Hhfac adsorbed on Al/Cu-terminated η2-CuAl(001) (axes b < c < a), Hhfac: hexafluoroacetylacetone (enol); rev-vdW-DF2; closest O(ads)–Al(surf) contact: 1.85 angstrom; closest C(ads)–Al(surf) contact: 2.14 angstrom; longest O–C bond in the adsorbed species: 1.49 angstrom; longest C–C bond in the adsorbed species: 1.52 angstrom; longest C–F bond in the adsorbed species: 1.37 angstrom
adsorbed O atom on RuAl(110) with mixed Al–Ru termination; rev-vdW-DF2; closest O(ads)–Al(surf) contact: 1.80 angstrom; closest O(ads)–Ru(surf) contact: 2.02 angstrom